DFT results

When rhombohedral NbInMg2O6 [R3, No. 146] is calculated with r²SCAN, the dNN(Nb–O) is 1.93 Å, the dNN(Mg–O) is 2.01 Å and the dNN(In–O) is 2.09 Å.
We ran r²SCAN on orthorhombic WCaBa2N4 [Pmmn, No. 59] and found that its dNN(W–N) is 1.87 Å, its dNN(Ca–N) is 2.30 Å and its dNN(Ba–N) is 2.68 Å.